Compound	Space group	Method	Total magnetic moment allowing for noncollinear order [μB per formula unit]
MnSe	P-43m	r2SCAN+rVV10, by a search for non-collinear orders	2.50
SrMn3O4	I-42m	r2SCAN+U, by a search for non-collinear orders	0.44
antiperovskite Mn3HgN	-	r2SCAN, by a search for non-collinear orders	3.75
Fe3CrO6	Cm	r2SCAN+U, by a search for non-collinear orders	1.54
gallium ferrite	Cm	r2SCAN, by a search for non-collinear orders	0.00